the reaction Ru(EtCp)2* + H* → Ru(EtCp)* + EtCpH* on Ru(10-11) (EtCpH: 1-ethylcyclopentadiene) was studied in harmonic transition-state theory on rev-vdW-DF2 (remark: this method missed its lab check on barriers; the path may rise further; only an estimate, as no saddle converged), where its log10 of the forward rate constant in s⁻¹ at 200 °C, per site at unit coverages equals -3.4, its log10 of the forward rate constant in s⁻¹ at 300 °C, per site at unit coverages equals -0.6, its log10 of the forward rate constant in s⁻¹ at 400 °C, per site at unit coverages equals 1.5 and its log10 of the site-normalized backward rate constant in s⁻¹ at unit coverages, 300 °C equals -20.2.